α-cristobalite SiO2(101) with 4.9 single silanols per nm², etch step (*O)GeF3 + H2O(g) → *OH + GeF3(OH)(g) (H2O breaking the last Ge-O back bond; once the site has reacted with 2 HF; Ge in place of the reacting Si atom; the site also has a dative bond to *OH), 1.63 nm² cell by r2SCAN+rVV10 (remark: not checked against measurements) → reactant adsorption energy (negative if bound) -1.00 eV, net energy change from isolated reactants to isolated products 0.29 eV, rxn energy (sep. reactants → sep. products, best site found) 0.16 eV, reaction energy before product desorption (relative to isolated reactants) -0.64 eV, desorption energy of the gas-phase product 0.93 eV